Simulation summary

crystal	symmetry	system	functional	remark	result	measured
ZnCd2S2Se	No. 156	+3.6% uniaxial strain parallel to [11-20]	GGA-PBE	doubtful	average high-frequency dielectric constant 6.776; long-wavelength refractive index n_∞ averaged over polarisation directions 2.603	-
CuAu-ordered AlGaAs2	P-4m2	-3% biaxial strain in the (110) plane	GGA-PBE	doubtful	average high-frequency dielectric constant 11.61	-
ordered In0.5Ga0.5S	No. 187	+1.5% uniaxial strain parallel to [0001]	PBE+D3(BJ)	doubtful	average high-frequency dielectric constant 6.633; long-wavelength refractive index n_∞ averaged over polarisation directions 2.576	-
HfO2	No. 60	-	r²SCAN	-	average high-frequency dielectric constant 4.384; long-wavelength refractive index n_∞ averaged over polarisation directions 2.094	HfO2 (phase not stated): electronic permittivity 4 (from refractive index squared), refractive index 1.95 (infrared)
AlScYN3	No. 44	-	LDA	doubtful	average high-frequency dielectric constant 9.736; long-wavelength refractive index n_∞ averaged over polarisation directions 3.120	-
Hf2ZrN4	No. 160	-	GGA-PBEsol	doubtful	average high-frequency dielectric constant 9.930; long-wavelength refractive index n_∞ averaged over polarisation directions 3.151	-
BaCuTeF	P4/nmm	-	GGA-PBEsol	doubtful	average high-frequency dielectric constant 7.275; long-wavelength refractive index n_∞ averaged over polarisation directions 2.697	-
ordered Ge0.5Si0.5O2	No. 65	-	GGA-PBEsol	-	average high-frequency dielectric constant 4.015	-